| compound | space group | case | functional | remark | defect formation energy [eV] |
|---|---|---|---|---|---|
| CrNbS4 | P-6m2 | V_{S}[0] center (next to 3 Cr), 24-site supercell, all Δμ = 0 relative to the elemental phases | SevenNet-l3i5 (machine-learned potential) | doubtful: it includes the strain energy of another functional's geometry | 0.1 |
| PtHg2GaPb2 | R-3m | V_{Pb}[0] center, 24-site supercell, all Δμ = 0 relative to the elemental phases | LDA | doubtful: it includes the strain energy of another functional's geometry | 2.0 |
| Mo4S5Se3 | P3m1 | Se_{Mo}[0] center (site 4 of 4), 36-site supercell, all Δμ = 0 relative to the elemental phases | PBE+D3(BJ) | - | 5.5 |
| monoclinic Cr5Te8 | C2/m | neutral Cr interstitial, 26-atom cell, Te-rich | PBEsol | - | 1.0 |
| Ba2SrTi3O9 | P4mm | neutral Li interstitial, 30-atom cell, from the pure elements | LDA | - | 0.3 |
| Ga3AlP4 | Pmm2 | Ga_{i}[0] center, 32-site supercell, all Δμ = 0 relative to the elemental phases | PET-OMat-S (machine-learned potential) | - | 3.1 |
| WGeSi | I4mm | neutral B interstitial, 27-atom cell, from the pure elements | PBE | doubtful: it includes the strain energy of another functional's geometry | 3.6 |
| Hf3ZrO8 | I-42m | Zr_{i}[0] center, 24-site supercell, all Δμ = 0 relative to the elemental phases | BLYP | - | 3.7 |
| ZrTiGe2 | Pmma | V_{Ti}[0] center, 32-site supercell, all Δμ = 0 relative to the elemental phases | PBEsol | - | 1.9 |
| orthorhombic PdSi | - | V_{Pd}[0] center, Si-rich limit, 32-atom supercell | PBEsol | - | 0.9 |
| TaMo3Se8 | P-6m2 | Se_{Mo}[0] center (site 2 of 2), 36-site supercell, all Δμ = 0 relative to the elemental phases | PBE+D3(BJ) | - | 4.6 |
| PbSn | F-43m | V_{Pb}[0] center, Pb-rich limit, 32-atom supercell | PET-MAD-S 1.6 (machine-learned potential) | - | 1.6 |
| TiNbCN | P-1 | N_{C}[0] center, 32-site supercell, all Δμ = 0 relative to the elemental phases | PET-MAD-S 1.6 (machine-learned potential) | - | -1.3 |
| stannite Cu2ZnGeS4 | I-42m | V_{Ge}[0] center, 32-site supercell, all Δμ = 0 relative to the elemental phases | PBEsol | - | 3.3 |
| CdMg4S5 | Cm | V_{Mg}[0] center (site 2 of 4), 30-site supercell, all Δμ = 0 relative to the elemental phases | LDA | doubtful: it includes the strain energy of another functional's geometry | 6.4 |
| Fe3CoB4 | Amm2 | neutral C interstitial, 24-atom cell, from the pure elements | PBEsol | - | 3.0 |
| stishovite (SiO2) | P42/mnm | neutral H interstitial, 24-atom cell, Si-rich | MACE-MPA-0 (machine-learned potential) | - | 1.7 |
| Ga4SeS3 | P3m1 | S_{Se}[0] center, 32-site supercell, all Δμ = 0 relative to the elemental phases | PET-OMAD-S (machine-learned potential) | doubtful: it includes the strain energy of another functional's geometry | -0.3 |
| CsRbSnI6 | F-43m | Cs_{Rb}[0] center, 36-site supercell, all Δμ = 0 relative to the elemental phases | PBEsol | - | -0.3 |
| Na2PtC2 | P-3m1 | Na_{i}[0] center, 30-site supercell, all Δμ = 0 relative to the elemental phases | r2SCAN | doubtful | -0.2 |
| Y3Ti3Al2C2 | P4mm | neutral Ti interstitial, 30-atom cell, from the pure elements | PBE | - | 1.0 |
| MgS | P3m1 | V_{Mg}[0] center (site 6 of 8), Mg-rich limit, 64-atom supercell | r2SCAN | - | 6.4 |
| Sn2PtSSe5 | P3m1 | neutral Se-on-Sn antisite (site 1 of 2), 36-atom cell, from the pure elements | LDA | doubtful: it includes the strain energy of another functional's geometry | 1.4 |
| Ge2Si | C2/m | neutral Ge vacancy (site 3 of 4), 36-atom cell, Si-rich | PBE | - | 2.5 |